[MVS] CrRb2Cl2Br2 (space group I4/mmm), spins ferromagnetic: density of states within about 0.4 eV of the Fermi level = 0.150 states/eV per atom, spin polarisation near the Fermi level = 100 %, largest spin moment on one atom = 3.827 μB
[PBEsol] GaCoFe14 (space group Cmmm): density of states within about 0.4 eV of the Fermi level = 0.890 states/eV per atom, spin polarisation near the Fermi level = 7.31 %, largest spin moment on one atom = 2.270 μB
[HSE06] CrPt3As2 (space group Ibam) (remark: not the ground state): density of states within about 0.4 eV of the Fermi level = 0.400 states/eV per atom, spin polarisation near the Fermi level = 1.84 %, largest spin moment on one atom = 3.335 μB
[LDA] LiCu2F4 (space group Fd-3m): density of states within about 0.4 eV of the Fermi level = 0.878 states/eV per atom, spin polarisation near the Fermi level = -73.69 %, largest spin moment on one atom = 0.409 μB
[r2SCAN] HgCrO2 (space group R-3m), spins up-up-down-down: density of states within about 0.4 eV of the Fermi level = 0.563 states/eV per atom, largest spin moment on one atom = 2.467 μB, energy relative to the parallel start = 117.2 meV per Cr atom
[HSE06] Al2Ni4IrRuC (space group P4/mmm): density of states within about 0.4 eV of the Fermi level = 0.311 states/eV per atom
[HSE06] Al6RuCu5 (space group Cmmm): density of states within about 0.4 eV of the Fermi level = 0.196 states/eV per atom, shear modulus (Hill average) = 60.94 GPa, Young's modulus (Hill average) = 159.2 GPa, Poisson's ratio (Hill average) = 0.306, longitudinal speed of sound in a polycrystal = 5.982 km/s, transverse speed of sound in a polycrystal = 3.160 km/s
[AM05] Hf7TaN4 (space group P3m1), -1.6% biaxial strain in the (0001) plane: density of states within about 0.4 eV of the Fermi level = 0.589 states/eV per atom